Simulation summary

DFT-r2SCAN predicts that cubic double perovskite Ba₂CaReO₆ has a D_calc of 6.75 g/cm3, an energy above the convex hull of competing phases of -67 meV atom⁻¹, a cohesion energy of 5.85 eV atom⁻¹ and a density of states at the Fermi level of 0.35 per eV per atom. r2SCAN+rVV10 gives monoclinic CsBiSe₂ (space group C2/c) a net spin moment of 0.00 μB per atom. DFT-r2SCAN predicts that Sr2Fe3O8 (space group P-1) has a highest magnetic moment on any atom of 2.87 μ_B and a μ0M of 0.00 T. DFT-r2SCAN predicts that MgHfF6 (space group R-3) has a heat of formation of -4.00 eV atom⁻¹. DFT-HSE06 predicts that YBi2O4Br (space group P4/mmm) has a calculated Eg^dir of 2.86 eV. derived from HSE06 under pressure (with r2SCAN+rVV10's cells and pressures) predicts that cubic Rb₂AgIrBr₆ (space group Fm-3m) has an absolute value of dE_g/d ln V in HSE06 of 0.08 eV. DFT-r2SCAN gives LiLu2NS2 (space group P-3m1) a calculated VBM–CBM gap of 1.18 eV. DFT-PBE predicts that trigonal Zn₃In₂S₆ (space group P3m1) has a heat of formation of -0.64 eV atom⁻¹. r2SCAN+U gives monoclinic Na₂Ni₃O₅ (space group C2/m) (remark: the magnetic order is undecided) a net spin moment of 0.20 μB per atom. DFT-r2SCAN gives half-Heusler VRuSb (space group F-43m) a net spin moment of 0.00 μB per atom. r2SCAN+rVV10 predicts that monoclinic RbFeTe₂ (space group C2/c) has a calculated VBM–CBM gap of 0.76 eV. DFT-r2SCAN predicts that tetragonal Sr₂TiReO₆ (space group P4/nbm) has a heat of formation of -2.89 eV atom⁻¹. HSE06 under pressure (with r2SCAN+rVV10's cells and pressures) predicts that tetragonal Cs₂PdI₆ (space group I4/mmm) has a change in the lowest direct HSE06 energy gap per unit volumetric strain of 3.34 eV. DFT-r2SCAN predicts that monoclinic LaTiSbO₆ (space group C2) has a calculated VBM–CBM gap of 3.55 eV. r2SCAN+rVV10 predicts that trigonal Tl₂LuYO₄ (space group P3m1) has a D_calc of 9.13 g/cm3, an energy above the convex hull of competing phases of 34 meV atom⁻¹ and a cohesion energy of 5.80 eV atom⁻¹. r2SCAN+U predicts that AlCr3O6 (space group R3) has a modulus of rigidity (G) of 132 GPa and a Young's modulus (Y) of 334 GPa.